Calculated properties

HSE06 gives Ru4Al3Ge in Im-3m (remark: doubtful: it includes the strain energy of another functional's geometry) a RuAl–RuGe mixing energy (Pm-3m endmembers as reference) of -72.66 meV per atom.